DFT results

compound; symmetry; case; functional; remark; principal ¹⁷⁷Hf hyperfine value (smallest in size) [MHz]; principal ¹⁷⁷Hf hyperfine value (middle in size) [MHz]; principal ¹⁷⁷Hf hyperfine value (largest in size) [MHz]
monoclinic HfO2; P21/c; Zr on Hf's site next to Zr on Hf's site, charge -1, spin 1/2, about C1 symmetry, nucleus: Hf with 7 O at 2.05 to 2.24 Å, 3.43 Å from the atom with the most spin; HSE06; "hardly checked against measurements for such a metal; the isotropic part lacks core polarization"; 14.6; 16.4; 17.1